Calculated properties

C$_{11}$H$_{17}$Br$_{2}$InN$_{4}$OS in P$\bar{1}$, No. 2 by r2SCAN+rVV10 shifted to the HSE06 gap => Abbe no. 4.2
MoY$_{6}$O$_{12}$ in R$\bar{3}$, No. 148, Nb$_{\mathrm{Mo}}$ center, at the allowed chemical potentials that minimize its formation energy by r2SCAN with HSE06 band edges => E$_{form}$ (E$_{F}$ at midgap) 0.17 eV
CdGeAs$_{2}$(101) on an AgAlSe$_{2}$(101) substrate, coincidence cell 2 by r2SCAN+rVV10 with HSE06 band edges (remark: this method missed its lab check) => valence band discontinuity ΔE$_{v}$ (positive if higher in CdGeAs$_{2}$) 0.75 eV
rock-salt neptunium arsenide by DFT (r2SCAN) => electron spin polarisation at ε$_{F}$ 16 %
SnCuPtPd in I$\bar{4}$m2, No. 119 by DFT (r2SCAN) => zz component of the Pt electric-field-gradient tensor in its principal axis system 10.3 ×10²¹ V/m², EFG asymmetry (Pt) 0.00
OsTiSi in Ima2, No. 46, Mössbauer hyperfine parameters of 189Os by DFT (r2SCAN) => mean IS (rel. to Ir-189 source) -0.17 mm/s
Ni2In-type GaNiMn by r2SCAN + SOC => Mn orbital magnetic moment (spin quantization axis along c) 0.012 μ_B, local orbital moment on Mn for spin quantisation along the a axis 0.011 μ_B
Ag$_{2}$SrGeS$_{4}$ in I222, No. 23 by GW (G₀W₀@r2SCAN) => calculated bandgap 1.7 eV [experiment: Ag2SrGeS4 (tetragonal): band gap 1.73 eV]
CrO3 in Ama2, O vacancy, site 4b at 0.25 0.28 0.13 by r2SCAN+rVV10 with HSE06 band edges (remark: further charges may be stable) => unpaired electron number in the q = +2 state 0.00, unpaired electron number in the q = +1 state 1, unpaired electron number in the q = 0 state 2
Mg3Au3Al2 in P63/mcm by DFT (r2SCAN) => zz component of the Au electric-field-gradient tensor in its principal axis system 2.64 ×10²¹ V/m², EFG asymmetry (Au) 0.53
ordered Ba$_{2}$As$_{0.5}$P$_{0.5}$ in P4/mmm, No. 123 by r2SCAN+rVV10 => As local moment 0.01 μ_B
Sc2PtAl3 in P63/mmc by DFT (r2SCAN) => zz component of the Pt electric-field-gradient tensor in its principal axis system 2.70 ×10²¹ V/m², EFG asymmetry (Pt) 0.00